monolayer ZrNCl/Sc (10-10) / r²SCAN+rVV10 (remark: the sheet didn't stay whole) / unrelaxed W_sep: 1.17 J m⁻² / interface distance d: 2.28 Å / WF of the contact: 3.67 eV / vacuum level shift on adding the 2D layer: 0.749 eV
monolayer phosphorene/ZrN (100) / r²SCAN+rVV10 / unrelaxed W_sep: 1.45 J m⁻² / interface distance d: 2.90 Å / WF of the contact: 2.21 eV / vacuum level shift on adding the 2D layer: 2.01 eV
monolayer MoSi2N4/Y (10-10) / r²SCAN+rVV10 / unrelaxed W_sep: 0.543 J m⁻² / interface distance d: 2.56 Å / WF of the contact: 3.44 eV / vacuum level shift on adding the 2D layer: -0.111 eV
monolayer α-In2Se3 (octahedral In down)/HfTe2 / r²SCAN+rVV10 / unrelaxed W_sep: 0.284 J m⁻² / interface distance d: 3.30 Å / WF of the contact: 4.89 eV / vacuum level shift on adding the 2D layer: -0.951 eV
monolayer MoSi2N4/Hf (0001) / r²SCAN+rVV10 / unrelaxed W_sep: 0.407 J m⁻² / WF of the contact: 4.47 eV / vacuum level shift on adding the 2D layer: -0.898 eV
monolayer GeS/ZrSiTe / r²SCAN+rVV10 / unrelaxed W_sep: 0.301 J m⁻² / interface distance d: 3.36 Å / WF of the contact: 4.91 eV / vacuum level shift on adding the 2D layer: -0.00233 eV
monolayer ZrSe3/Bi (0001) / r²SCAN+rVV10 (remark: the sheet didn't stay whole) / unrelaxed W_sep: 0.562 J m⁻² / interface distance d: 2.87 Å / WF of the contact: 4.21 eV / vacuum level shift on adding the 2D layer: 1.24 eV
monolayer MoSe2 on AuIn2(111) / r²SCAN+rVV10 / unrelaxed W_sep: 0.441 J m⁻² / interface distance d: 2.89 Å / WF of the contact: 4.20 eV / vacuum level shift on adding the 2D layer: 0.260 eV
monolayer MoSe2/W (100) / r²SCAN+rVV10 (remark: the sheet didn't stay whole) / unrelaxed W_sep: 2.42 J m⁻² / interface distance d: 2.25 Å / WF of the contact: 4.21 eV / vacuum level shift on adding the 2D layer: 0.314 eV
monolayer PdSe2/VN (100) / r²SCAN+rVV10 / unrelaxed W_sep: 1.00 J m⁻² / interface distance d: 2.50 Å / WF of the contact: 3.78 eV / vacuum level shift on adding the 2D layer: 0.580 eV
monolayer BiOI/Bi (0001) / r²SCAN+rVV10 / unrelaxed W_sep: 0.272 J m⁻² / interface distance d: 3.23 Å / WF of the contact: 4.22 eV / vacuum level shift on adding the 2D layer: 0.210 eV
monolayer MoS2 on ZrSiSe / r²SCAN+rVV10 / unrelaxed W_sep: 0.295 J m⁻² / interface distance d: 3.37 Å / WF of the contact: 4.91 eV / vacuum level shift on adding the 2D layer: 0.126 eV
monolayer SnS/Pt3Sn (111) / r²SCAN+rVV10 (remark: the sheet didn't stay whole) / unrelaxed W_sep: 1.85 J m⁻² / interface distance d: 2.46 Å / WF of the contact: 5.21 eV / vacuum level shift on adding the 2D layer: -0.978 eV
monolayer HfS2/Au (111) / r²SCAN+rVV10 / unrelaxed W_sep: 0.538 J m⁻² / interface distance d: 2.81 Å / WF of the contact: 5.30 eV / vacuum level shift on adding the 2D layer: -0.174 eV
monolayer MoTe2/HfTe2 / r²SCAN+rVV10 / unrelaxed W_sep: 0.264 J m⁻² / interface distance d: 3.76 Å / WF of the contact: 4.88 eV / vacuum level shift on adding the 2D layer: -0.0978 eV
monolayer PtS2/Ru (0001) / r²SCAN+rVV10 (remark: the sheet didn't stay whole) / unrelaxed W_sep: 2.14 J m⁻² / interface distance d: 2.13 Å / WF of the contact: 5.16 eV / vacuum level shift on adding the 2D layer: 0.213 eV